Calculated properties

trigonal ordered In0.5Ga0.5Sb (P3m1), +2% (0001) biaxial strain, out-of-plane dimension fixed / PBEsol / mean distance to the nearest neighbour 2.725 Å / shortest distance from In to its first shell of neighbours 2.805 Å / longest distance from In to its first shell of neighbours 2.837 Å